First-principles data

## orthorhombic GaFeV2 (Ama2)
PET-OMat-S (machine-learned potential) results
energy of formation: -0.20 eV per atom

## hexagonal Cu5Sc (P6/mmm)
DFT-LDA results
energy of formation: -0.13 eV per atom